crystal & symmetry & theory & energy of formation [eV/atom] & experiment \\
\hline
Co$_{2}$O$_{3}$ (cobalt oxide) & C2/m & PBE+U & -1.10 & - \\
Na$_{4}$NbS$_{2}$F$_{3}$ & R3m & HSE06+D3 & -2.33 & - \\
Te$_{3}$Cl$_{2}$ & P2$_{1}$/c & r2SCAN+D4 & -0.37 & formation enthalpy = -154 kJ/mol (298 K, e.m.f. of galvanic cells) \\
Li$_{4}$CuAl$_{3}$O$_{8}$ (lithium copper aluminum oxide) & R$\bar{3}$m & r²SCAN & -2.54 & - \\